Computed values

| Compound | System | Functional | Remark | lg of the reactive collision probability at the surface at 250 °C |
|---|---|---|---|---|
| bare TiN(100) surface | reaction RuO4 → RuO3* + O* at a full inhibitor layer of pyridine (bound by pyridine → C5H4N* + ½ H2; 4.5 per nm²), 1.78 nm² periodic slab, gas held at 10 Pa | transition-state theory on optB88-vdW//r2SCAN+rVV10 | not checked against measurements; from a constrained structure, not a true saddle; its electronic state is in doubt; with estimated vibrations | 0.0 |
| clean Mo(110) surface | reaction [C5H14NSi]* + GaCl3 → Cl* + [C5H14NSi]GaCl2* at a full inhibitor layer of (dimethylamino)trimethylsilane (bound by SiMe3(NMe2) → SiC5H14N* + ½ H2; 2.0 per nm²), 1.54 nm² periodic slab, gas held at 10 Pa | transition-state theory on rev-vdW-DF2//r2SCAN+rVV10 | not checked against measurements; an upper limit; with estimated vibrations | 0.0 |
| amorphous Al2O3 with 7.2 OH per 100 Å² of surface | reaction O-H* + Hf(NMe2)4 → O-Hf(NMe2)3* + HNMe2 (Hf(NMe2)4 = tetrakis(dimethylamido)hafnium) at a full inhibitor layer of bis(dimethylamino)dimethylsilane (bound by SiMe2(NMe2)2 + H* → SiC4H12N* + C2H7N; 1.8 per nm²), less one molecule per cell,, 1.11 nm² periodic slab, gas held at 10 Pa | transition-state theory on r2SCAN+rVV10 | not checked against measurements; one patch of a glass that a learned potential made; the slab has a lower form; with estimated vibrations | 0.0 |
| methylated amorphous SiO2 (a model of SiOCH), with 2.8 Si-CH3 and 1.4 OH per nm² | reaction [C4H9O3P]H* + HfCl4 → [C4H9O3P]HfCl3* + HCl at a full inhibitor layer of butylphosphonic acid (bound by BuPO3H2 + OH* → PC4H10O3* + H2O; 0.7 per nm²), 1.45 nm² cell, gas at 10 Pa | transition-state theory on optB88-vdW//r2SCAN+rVV10 | not checked against measurements; no saddle was found; one patch of a glass that a learned potential made; the products lie above the transition state; the slab may have a lower form; with estimated vibrations | 0.0 |